Calculated properties

r2SCAN+rVV10 run on (101) surface of α-cristobalite SiO2 with 4.9 Q³ silanols/nm², band of the umbrella of CH3 bonded to C (mixed with the wag of CH2 bonded to C and O; 3 modes per cell) at the reacting site after the step O-H* + Hf(OEt)4 → O-Hf(OEt)3* + EtOH, cell area 1.6 nm² (remark: the product may have lower forms) finished: portion of the band attributable to the stated motion = 64 %
r2SCAN meta-GGA run on Ni at the Σ5 (001) twist grain boundary in bcc Mo, substituting for Mo 0.4 Å from the boundary plane, one solute atom per 0.99 nm² (remark: this method missed its lab check) finished: solute segregation energy, referenced to a substitutional site in bulk Mo (negative values favour segregation) = -1.27 eV
HSE06 hybrid DFT run on c-elemental silicon, Au_{Si}–Sb_{Si} complex, charge -1, spin 1/2, about Cs symmetry, nucleus: Si with 4 Si at 2.34 to 2.36 Å, 5.82 Å from the atom with the most spin, mean of 2 alike (remark: the isotropic part lacks core polarization) finished: ²⁹Si A-tensor principal component of least magnitude = -8.94 MHz, ²⁹Si A-tensor principal component of second-largest magnitude = -9.20 MHz, largest-magnitude principal value of the ²⁹Si hyperfine tensor = -14.8 MHz
HSE06 on r2SCAN geometries run on amorphous In-Zn oxide (In:Zn = 1:1), O atom (bonded to 2 In and 1 Zn; to 3 In and 1 Zn without the defect; 3.04 Å from the defect) at an O vacancy holding one H (charge -1; as H on metal; the missing O was bonded to 3 In; nearest metals In at 2.1 Å, In at 2.2 Å, In at 2.3 Å, Zn at 3.1 Å and Zn at 3.2 Å) (remark: such values missed their lab check; a learned potential made the glass; it may ionize in a larger cell; metals trap two of the electrons, and in HSE06 such forms are almost never as stable as charge +1) finished: ¹⁷O NMR quadrupolar coupling parameter C_Q = 1.70 MHz
r2SCAN+rVV10 run on rearranged surface-fluorinated wz-ZnO(10-10) slab bearing F, with HF adsorbed at an areal density of 1.5 nm⁻², 1.34 nm² surface cell (remark: a rebuilt layer, which a real surface needn't reach) finished: number of back bonds broken in the simulation cell = 3
harmonic transition-state theory on optB88-vdW//rev-vdW-DF2 run on the reaction Al(acac)Cl* → Al(acac)* + Cl* on Al/Cu-terminated η2-CuAl(001) (axes b < c < a), acac: acetylacetonate (remark: the same calculation in rev-vdW-DF2 missed its lab check on barriers) finished: log10 of the forward rate constant in s⁻¹ at 200 °C = 5.9, log10 of the forward rate constant in s⁻¹ at 300 °C = 7.1, log10 of the forward rate constant in s⁻¹ at 400 °C = 7.9, common logarithm of the rate constant of the back reaction in s⁻¹ per site, at 300 °C and unit coverages = 11.3
PBEsol on r2SCAN+rVV10 geometries run on unsupported (011) nanosheet comprising 8 cationic layers of orthorhombic Pca21-Hf0.5Zr0.5O2, polarization along c, Hf and Zr on alternating planes, (1×2) surface cell of 75 Å² with 3 extra F⁻ on the positive side and 3 F on O sites on the negative side (remark: not checked against measurements; includes the effect of the field from its faces' net charge; the bare film is only metastable; it may have no barrier to the lower form; only metastable) finished: reaction energy per pair of surface charges added to the bare film, consuming HF and releasing H2O (negative = favorable) = -3.037 eV
r2SCAN+rVV10 run on FE Hf0.5Zr0.5O2(001) (Pca2_1) between Si-terminated CoSi2(001) plates with no voltage across them, 8 cation planes thick, ordered alloy, fluorite-type CoSi2 strained to fit the film, abrupt single-domain model, polarization counted from cubic fluorite, with 1/2 O removed and 1/2 F added for each outermost cation at its top interface, polarized away from the top interface, at the interface that the polarization points away from (remark: not checked against measurements; the electrode is strained by up to 5.1%) finished: area-normalised count of contacts from film zirconium to electrode silicon = 3.8 per nm², shortest contact distance between film Zr and electrode Si atoms = 3.02 Å, mean separation of film Zr and electrode Si atoms in contact across the interface = 3.02 Å, area-normalised count of contacts from film hafnium to electrode silicon = 7.6 per nm², shortest contact distance between film Hf and electrode Si atoms = 3.07 Å, mean separation of film Hf and electrode Si atoms in contact across the interface = 3.19 Å
HSE06 ΔSCF on r2SCAN geometries run on amorphous multicomponent oxide with In, Ga and Zn cations in a mole ratio of 2:3:1, nearest metal to an H on metal at an O vacancy holding two H (charge 0) (remark: not checked against measurements; a learned potential made the glass; some sites include a lasting rearrangement of the glass) finished: Ga 2p XPS binding-energy shift from the element's average in the defect-free film (mean over 9 Ga-occupied sites) = -0.22 eV, lowest Ga 2p binding energy shift among 9 Ga sites with respect to the Ga average in the defect-free film = -0.60 eV, highest Ga 2p core-level shift among 9 Ga sites, relative to the mean Ga 2p binding energy of the defect-free film = 0.10 eV, 1-standard-deviation spread of the Ga 2p XPS chemical shift over the 9 sites at which that atom is gallium = 0.22 eV, In 3d XPS binding-energy shift from the element's average in the defect-free film (mean over 5 In-occupied sites) = 0.03 eV, lowest In 3d binding energy shift among 5 In sites with respect to the In average in the defect-free film = -0.15 eV
binary-encounter-Bethe (BEB) theory on G0W0 levels//ωB97X-D3(BJ) run on gaseous Ag(CNMe), name: (methyl isocyanide)silver (remark: not checked against measurements) finished: peak total electron-impact ionisation cross-section = 13.5 Å², incident electron energy at maximum ionization cross section = 74 eV
HSE06 on r2SCAN geometries run on amorphous In-Zn mixed oxide with a molar In-to-Zn ratio of 1:2, O atom (bonded to 4 Zn at 1.96 to 2.09 Å), quenched, defect-free, sample ID 5 (remark: such values missed their lab check; a learned potential made the glass) finished: ¹⁷O NMR quadrupolar coupling parameter C_Q = 2.24 MHz
r2SCAN+rVV10 run on individual manganese atom adsorbed on the (0001) surface of ruthenium under an equibiaxial compressive strain of 3% finished: shortest distance to an Ru atom at the transition state of the lowest-barrier hop = 2.49 Å, z_TS − z_top(clean) for the lowest-barrier hop = 2.08 Å, Bader charge at the saddle point of the lowest-barrier hop = 0.63 e, adatom spin moment magnitude (Hirshfeld) at the lowest-barrier hopping saddle point = 4.53 Bohr magnetons
r2SCAN meta-GGA run on K substituted at the Ru position in non-crystalline Ru50Ti50, mean across local environments, one per site (remark: a learned potential made the glass) finished: q_Bader(K) = 0.46 e, V_B(K) = 14.2 Å^3, magnetic moment on K = 0 Bohr magnetons, minimum interatomic distance to K = 2.59 Å
r2SCAN meta-GGA run on Co-for-Ni substitution at the Σ7 [-111] (321) symmetrical tilt GB of NiAl (CsCl prototype), areal solute density 1.09 atoms/nm² (remark: not checked against measurements) finished: E_seg at the most stable site vs. the same site type in bulk NiAl (negative if bound) = -0.05 eV
HSE06 hybrid DFT run on zinc-blende gallium monoarsenide in F-43m, Se_{As}–H_{i} complex, charge +1, spin 1/2, about C3v symmetry, nucleus: As with 4 Ga at 2.44 to 2.45 Å, 8.56 Å from the atom with the most spin, mean of 3 alike (remark: this charge is never the stable one; the isotropic part lacks core polarization; in a test radical the isotropic part was over 25% off the all-electron value) finished: Fermi contact hyperfine constant of ⁷⁵As = 19.3 MHz, ⁷⁵As dipolar hyperfine coupling A_dip (A∥ = A_iso + 2A_dip) = 3.93 MHz
DFT (PBEsol) run on aminated monoclinic HfO2(001), with 3.8 bridging NH2 and 3.8 bridging OH per nm², band of the bend of OH bonded to two Hf (the higher in wavenumber of 2 such; one mode per cell) at the reacting site after the step N-H* + SiMe3(NMe2) → N-SiMe3* + HNMe2, 1.1 nm² cell (remark: such values missed their lab check in r2SCAN+rVV10; the product may have lower forms) finished: harm. freq. = 1222 cm-1
BEEF-vdW on rev-vdW-DF2 geometries run on bare tetragonal SrTiO3(001), TiO2-ended, ordered monolayer of the carboxylic acid C13H26O2 (R-COOH → RCOO* + H*, R = dodecyl, H* on a surface anion), 3.3 molecules per square nanometre, with 1 in the computational cell (remark: this kind of calculation missed its lab check; such changes were mostly too negative) finished: work function shift relative to the uncoated surface, from the vacuum potential step in the absence of band bending = -0.89 eV
RPBE run on grain boundary diffusion of F along the Σ5 (310)[001] symmetric tilt grain boundary in fcc Cu (remark: the same calculation in r2SCAN missed its lab check) finished: migration energy of the F–vacancy pair on Cu sites along [001] = 0.57 eV, migration energy of the F–vacancy pair on Cu sites along [1-30] = 0.78 eV, diffusion barrier of interstitial F along [001] = 0.30 eV, diffusion barrier of interstitial F along [1-30] = 0.73 eV
HSE06 hybrid DFT run on h-boron nitride, Mg_{B}, at the measured lattice, charge +1, spin 1, about C3v symmetry, nucleus: N with 2 B at 1.43 Å and 1 Mg at 1.99 Å, with the most spin, mean of 3 alike finished: ¹⁴N principal hyperfine coupling constant (smallest in magnitude) = 9.58 MHz, nitrogen-14 hyperfine interaction tensor eigenvalue with the middle absolute value = 10.1 MHz, ¹⁴N HFC tensor principal value of greatest magnitude = 52.2 MHz, part of the ¹⁴N hyperfine constant a_iso due to core-electron spin polarization = -14.0 MHz
r2SCAN meta-GGA run on amorphous In2O3, O atom (bonded to 4 In; 3.32 Å from the defect) at interstitial H (charge -1; as a hydroxyl; nearest metals In at 2.5 Å, In at 2.6 Å, In at 2.8 Å, In at 2.8 Å and In at 3.0 Å) (remark: such values missed their lab check; a learned potential made the glass; it may ionize in a larger cell; metals trap two of the electrons, and in HSE06 such forms are almost never as stable as charge +1; includes a lasting rearrangement of the glass) finished: ¹⁷O NMR quadrupolar coupling parameter C_Q = -1.83 MHz, electric-field-gradient (EFG) asymmetry η = 0.71
rev-vdW-DF2 run on reaction SiH3N(CH3)2* → N(CH3)2* + SiH3* on Co/Si-terminated CoSi(100) precovered with 3.4 N(CH3)2 per nm², surface cell area 1.17 nm² (remark: this method missed its lab check on clean surfaces' barriers; the barrier may be too high, as the path starts above the reactants' lowest state) finished: TS energy vs. gas-phase reactant = 0.29 eV, ΔΔE_TS (covered − clean, each vs. gas phase) = 1.32 eV
HSE06 ΔSCF on r2SCAN+rVV10 geometries run on AlN(0001) with its top Al layer fully capped by OH and H2O in a 3:1 ratio, C atom (in C2H3O2; bonded to 2 O and C) of reacted acetic acid (split into C2H3O2 (on Al) and H (on O)), adsorbate coverage of 1.00 per nm² (remark: not checked against measurements; the slab has an unscreened polarization field; the surface is metastable, as it has a lower form; other products may be lower; less sure, as electrons probably drifted into a level that the hole pulls down) finished: C 1s binding energy shift relative to C bonded to 2 O and C in gas-phase AcOH = -1.21 eV
r2SCAN ΔSCF on r2SCAN+rVV10 geometries run on InGaZnO4 (amorphous, 6.9 surface OH per nm²), C atom (in C6H16HfN2; bonded to 3 H and N; one of 2 alike) of the adsorbed product of the step O-H* + O-Hf(NEtMe)3* → (O)2Hf(NEtMe)2* + HNEtMe (earlier: Hf(NEtMe)4 binds at O-H and loses NEtMe as HNEtMe), adsorbate coverage of 0.86 per nm² (remark: not checked against measurements; one small patch, and a learned potential made the glass; the surface is metastable, as it has a lower form; the product may have lower forms) finished: carbon 1s core-electron binding-energy shift relative to C bonded to 3 H and N in gaseous Hf(NEtMe)4, averaged over 4 such atoms = 0.04 eV, ΔBE_initial(C 1s) vs. C bonded to 3 H and N in gas-phase Hf(NEtMe)4, 4-atom mean = 0.59 eV, ΔBE_final(C 1s) vs. gas-phase TEMAHf, C with 3 H and N neighbours, mean over 4 such atoms = -0.55 eV
rev-vdW-DF2 run on antiparallel bilayer of CdI2-type ZnBr2 on GaSe in AbbA CbA stacking, anion positions in capital letters, lowest plane first, strained to remove the lattice mismatch (remark: not checked against measurements) finished: change in electrostatic potential from the bottom vacuum to the top vacuum = 85.1 mV, interlayer shear mode of rigid layers = 13.7 cm-1, rigid-layer breathing mode frequency = 26.2 cm-1
r2SCAN+rVV10 run on Si- and Ti-codoped o-ZrO2 (Pca2₁), Si at 3.12% and Ti at 3.12% of the cation sublattice, mechanically free, single Zr30SiTiO64 SQS, monodomain, long axis as 1, polarization as 3, sign of P taken from the fluorite reference (remark: not checked against measurements; the polar phase is strongly distorted) finished: elastic stiffness coefficient c11 (Voigt notation) = 287 GPa, elastic stiffness coefficient c22 (Voigt notation) = 403 GPa, elastic stiffness coefficient c33 (Voigt notation) = 407 GPa, elastic stiffness coefficient c23 (Voigt notation) = 144 GPa, elastic stiffness coefficient c13 (Voigt notation) = 112 GPa, elastic stiffness coefficient c12 (Voigt notation) = 125 GPa
DFT (PBEsol) run on niobium disilicide in P6_222, C40 crystal, shear plane (11-20), shear direction [0001], cell otherwise free to relax (remark: past the first instability in r2SCAN) finished: shear stress (true) at 21% applied shear strain = 22.4 GPa, shear stress (true) at 21.9% applied shear strain = 21.6 GPa, shear stress (true) at 22.8% applied shear strain = 11.4 GPa, shear stress (true) at 24.5% applied shear strain = 8.66 GPa
r2SCAN+rVV10 run on polar orthorhombic (Pca21) Hf0.5Zr0.5O2 with Si on 3.12% of the cation sites and Ce on 3.12% of the cation sites, stress-free, one quasi-random Hf15Zr15SiCeO64 cell, uniform polarization reversal through the tetragonal structure (remark: the tetragonal structure is distorted) finished: average displacement of the anions with respect to the cations = 0.523 Å, average dynamical charge per anion along the switching path = -1.95 e
HSE06 hybrid DFT run on GaAlSb2 in P-4m2, Br on Sb's site, an ordered alloy, with the pure elements as reservoirs (remark: not checked against measurements) finished: formation energy with the Fermi level at midgap = 0.94 eV, favored charge state for the Fermi level at the gap center = 2 e, defect formation energy of the +2 charge state for E_F at the valence band edge = -0.15 eV, defect formation energy of the +1 charge state for E_F at the valence band edge = 0.68 eV, defect formation energy of the 0 charge state for E_F at the valence band edge = 1.51 eV
PBEsol (partly with r2SCAN force constants) + T-matrix and Boltzmann transport run on 4H-carborundum in P6_3mc, Cd_{Si}, 4H polytype, hexagonal silicon site, q = +1, 3 unpaired spins, without phonon-carrier scattering, defect density 1e20 cm⁻³ (remark: the same calculation in r2SCAN missed its lab check on dopants that give free carriers; the defect's scattering is probably a little low; leaves out scattering by the defect's spin or reorientation; from a small supercell, whose images affect the defect strongly; sensitive to a small gap between the defect's levels) finished: mean phonon-defect scattering rate at 2 THz (force-constant perturbation only) = 0.38 ns⁻¹, mean phonon-defect scattering rate at 3 THz (force-constant perturbation only) = 2.0 ns⁻¹, mean phonon-defect scattering rate at 4 THz (force-constant perturbation only) = 6.8 ns⁻¹, mean phonon-defect scattering rate at 6 THz (force-constant perturbation only) = 92 ns⁻¹, mean phonon-defect scattering rate at 8 THz (force-constant perturbation only) = 120 ns⁻¹, mean phonon-defect scattering rate at 12 THz (force-constant perturbation only) = 85 ns⁻¹
DFT-LDA run on wz-AlN:Sr,Hf with 12.5% Sr and 12.5% Hf as percentages of all cation sites, zero stress, one Al36Sr6Hf6N48 special quasirandom structure (SQS) finished: longitudinal wave velocity along the c axis at constant electric displacement = 7.58 km s⁻¹
r2SCAN-D4//ωB97X-D3(BJ) run on entrance-channel complex of the gas-phase RhH(CO)4 + CF3 → Rh(CO)4 + CHF3 abstraction, doublet state (remark: not checked against measurements) finished: relative enthalpy ΔH at 298 K (isolated reactants taken as zero) = -3.3 kJ mol⁻¹
rev-vdW-DF2 run on the reaction [CH3][N]1[SiH]2[N]([CH3])[C]12[CH3]* → [CH3][N]1[Si]2[N]([CH3])[C]12[CH3]* + H* on Ni(111) (remark: not checked against measurements) finished: ΔE_rxn (species adsorbed separately) = -0.30 eV